{"compound": "NH2 adsorbed on GaN(0001), with H on three in four of the top Ga atoms", "system": "coverage 0.95 per nm², reacted: NH3 (with H from the surface, on Ga)", "method": "r2SCAN+rVV10", "remark": "not checked against measurements; the slab has an unscreened polarization field; other products may be lower", "reaction energy for chemisorption from the gas, with reaction at the surface (negative = exothermic) [eV]": -3.22}